{"formula": "Si28B24N54C8H10 model of amorphous SiBCN with 8 at.% hydrogen", "case": "one triplet O2 molecule, one cell's bottleneck, 7 Si/4 B/11 N ring, center 1.86 Å from nearest pristine-glass atom, min. contact 2.14 Å (O–H)", "xc": "r2SCAN on r2SCAN+rVV10 geometries", "remark": "not checked against measurements; the glass is a bond-switching model; the search can miss sites where the gas takes an electron or reacts; for the intact gas, which may also react with the glass", "barrier to permeation (highest point of the easiest path through the glass, relative to the free gas) [eV]": 0.99}